Calculated properties

When Mn5Si3-type Ti5Si3(10-10) on ferroelectric orthorhombic HfO2(110) is calculated with r²SCAN+rVV10, the shortest interfacial contact distance is 2.09 angstrom and the potential step due to the interface dipole is 1.75 eV.

When cubic PdCu3(111) on cubic C(111) is calculated with r²SCAN+rVV10, the shortest interfacial contact distance is 2.02 angstrom.

When face-centered cubic Pt(111) on vacancy-ordered double perovskite Cs2ZrCl6(111) is calculated with r²SCAN+rVV10, the shortest interfacial contact distance is 3.09 angstrom and the potential step due to the interface dipole is 1.18 eV.

We ran r²SCAN+rVV10 on orthorhombic AuSn4(010) on cubic NaBr(100) and found that its shortest interfacial contact distance is 3.20 angstrom and its potential step due to the interface dipole is 0.325 eV.